We ran DFT (PBE) on Ni2CaP2 in I4/mmm and found that its DOS near E_F (about ±0.2 eV) is 0.430 states/eV per atom. We ran DFT (PBEsol) on K2Te in Fm-3m (remark: without LO-TO splitting) and found that its maximum zone-center phonon frequency (no LO-TO splitting) is 111 cm⁻¹.